r²SCAN+SOC run on K2NaLuF6 [I4/m] finished: heat of formation = -3.6 eV atom⁻¹
vdW-DF-cx run on NaLiMgSe2 [I-4m2] finished: heat of formation = -1.2 eV atom⁻¹
DFT-HSE06 run on CoAu3 [R-3m] finished: heat of formation = 0.0 eV atom⁻¹
SevenNet-l3i5 (machine-learned potential) run on LaAlF6 [Fm-3m] finished: heat of formation = -3.9 eV atom⁻¹
SevenNet-0 (machine-learned potential) run on Mg4Hg2Se2TeS3 [C2] finished: heat of formation = -0.9 eV atom⁻¹
DFT-HSE06 run on ordered YScSe1.5S0.5 [Pm] finished: heat of formation = -2.0 eV atom⁻¹
DFT-PBEsol run on Cs2BaCl2Br2 [I4/mmm] finished: heat of formation = -2.2 eV atom⁻¹
DFT-HSE06 run on Ag2CuAl [Imm2] (remark: doubtful: it includes the strain energy of another functional's geometry) finished: heat of formation = -0.1 eV atom⁻¹